First-principles data

formula  symmetry  case  method  result
V4SiC3  P63/mmc, no. 194  neutral silicon monovacancy  r2SCAN meta-GGA  ΔM_tot per vacancy 0.00 Bohr magnetons
Fe8MnNb3  R3m, no. 160  -  r2SCAN meta-GGA  density ρ 8.06 g/cm^3; energy above the lowest-energy combination of other phases 4 meV per atom; cohesive energy per atom 5.04 eV atom⁻¹; DOS at EF 0.73 per eV per atom
RhHf15Si16  Cm, no. 8  -  r2SCAN meta-GGA  magnetic moment 0.00 μ_B/atom
ZrY2N3  P-3m1, no. 164  -  r2SCAN meta-GGA  shear modulus G 147 GPa; Young modulus 354 GPa
Cd15MgCu32O64  I-4, no. 82  -  r²SCAN+U  volume per atom 10.6 Å^3/atom
SrAs2P  C2/m, no. 12  -  r2SCAN meta-GGA  density ρ 4.56 g/cm^3; energy above the lowest-energy combination of other phases 11 meV per atom; cohesive energy per atom 3.47 eV atom⁻¹; DOS at EF 0.01 per eV per atom
In16Zn7CuO32  P-43m, no. 215  -  r²SCANh  formation energy per atom -1.72 eV atom⁻¹
SnAuCu  I4/mmm, no. 139  (114) surface  r2SCAN meta-GGA  surface energy per unit area 0.86 J m⁻²
PbTi3C2  P63/mmc, no. 194  (10-10) surface  r2SCAN meta-GGA  workfunction 3.74 eV
AlPt2  Pnma, no. 62  (012) surface  r2SCAN meta-GGA  surface energy per unit area 1.78 J m⁻²
Sr3Au11  Immm  -  r²SCAN+rVV10  formation energy per atom -0.53 eV atom⁻¹
B4C  Cm  interstitial Au  the study of a defect (r²SCAN, against HSE06's band edges)  defect formation energy at mid-gap under the most favorable growth conditions 8.72 eV; formation energy of the interstitial with the Fermi level at midgap, referenced to the pure element 8.72 eV